1. BST 50/50 (space group #225): r2SCAN (remark: doubtful: it includes the strain energy of another functional's geometry) ΔH_f -3.45 eV per atom
2. PtOS (space group #156): LDA ΔH_f -0.62 eV per atom
3. Bi3SbTe6 (space group R3m), -2.4% biaxial strain in the (0001) plane: PBE+D3 m_h* (harmonic average over directions) 0.076 m_e, E_strain 8.778 meV atom⁻¹, mean in-plane stress (negative in compression) -1.742 GPa
4. 4H-SiC (space group P63mc), +4.5% biaxial strain in the (0001) plane: Vashishta (force field) E_strain 51.20 meV atom⁻¹, mean in-plane stress (negative in compression) 16.43 GPa
5. tungsten(IV) selenide, 2D form: LDA work function 5.15 eV
6. CoNiAl2 (space group #123): LDA V/N 11.1 A^3/atom
7. Ca2AsCl (space group P3m1), -1.5% biaxial strain in the (0001) plane: PBEsol a 4.248 Å, lattice parameter c 7.304 Å, calculated density 2.772 g/cm³, average nearest-neighbor distance 2.801 Å, shortest bond length from As to its first coordination sphere 2.807 Å, distance from arsenic to the furthest atom in its first coordination sphere 2.914 Å
8. Al4PAs3 (space group #38), +2.25% (001) biaxial strain: HSE06 calculated minimum direct band gap 1.905 eV